DFT results

| Formula | Symmetry | Case | Method | Remark | Result |
|---|---|---|---|---|---|
| Mg4ZnO5 | C2/m | Cl substituting for O (next to 5 Mg and 1 Zn), 1 in 15 | LAK | doubtful: it includes the strain energy of another functional's geometry | energy of substitution 7.00 eV |
| trigonal Ge3Sn | P3m1 | - | DFT (PBE) | - | cell length a 4.219 Å; c-axis lattice parameter 6.974 Å |
| In2SeS | P63mc | sheet, 2 layers | HSE06@PBE | - | calculated direct band gap 1.891 eV |
| Ag | R-3m | - | AM05 | - | mean density of states in a window of roughly ±0.4 eV centred on EF 0.270 states/eV per atom |